Calculated properties

Within r²SCAN, the (01-1) surface plane of triclinic Fe$_{13}$Si$_{2}$ [No. 2] is found to have a work function of 4.05 eV.
Within r²SCAN, monoclinic Tb$_{2}$Cr$_{2}$C$_{3}$ [No. 12] (remark: 4f moments left out) is found to have a largest atomic moment of 0.77 μB, a magnetisation of 0.00 T, a size of the spin polarisation at Fermi level of 0.00 % and a lead of parallel spins over the best other order of -9 meV per magnetic atom.
rhombohedral GaAlBi$_{2}$ [No. 160] was studied in Boltzmann equation in r2SCAN+rVV10, where its share of the lattice thermal conductivity that is tunnelling between modes at 300 K by the Boltzmann equation in r2SCAN equals 0.21 % and its mean width of the phonons, as a share of their frequency, at 300 K by the Boltzmann equation in r2SCAN equals 0.52 %.
rhombohedral PbTiS$_{2}$ [No. 166] was studied in r²SCAN, where its density equals 5.92 g/cm³, its energy above competing phases equals 4 meV/atom, its cohesive energy equals 4.54 eV/atom and its states at Fermi level equals 0.55 per eV per atom.
Within r²SCAN, cubic Al$_{8}$SbP$_{7}$ [No. 216] is found to have a shear modulus of 48 GPa and a Young's modulus of 122 GPa.
rhombohedral Ba$_{3}$O [No. 148] was studied in r²SCAN, where its formation energy equals -1.25 eV per atom.
tetragonal Ga$_{2}$GeSe [No. 122] was studied in HSE06, where its lattice thermal conductivity in its best direction at 300 K by the Boltzmann equation in HSE06 equals 9.18 W/(m K).
The (40-1) surface plane of monoclinic PZT 60/40 (Pb$_{5}$Zr$_{3}$Ti$_{2}$O$_{15}$) [No. 8] was studied in r²SCAN (remark: perhaps lowered by a distortion), where its surface energy equals 1.71 J/m².